Computed values

PBE run on CdO in Fm-3m, on the lattice of CaO finished: longitudinal acoustic velocity (polycrystalline average) = 4.602 km s⁻¹, transverse wave speed c_T in a polycrystalline solid = 2.294 km s⁻¹, elastic Debye temperature θ_D = 316.7 K [lab value: unstrained CdO (NaCl structure, Fm-3m): Debye temperature 255 K (diffraction, divalent-ion scattering factors, X-ray Debye-Waller factors)]
r2SCAN run on B11 TiCu, -0.75% [110] uniaxial strain finished: average transverse strain = 0.224 %